Computed values

Within r2SCAN+rVV10, P4/mbm Nb3Si2(110) on Pm-3m SrTiO3(110) (remark: this method failed a lab check: work of separation) is found to have a W_sep of 2.18 J/m^2.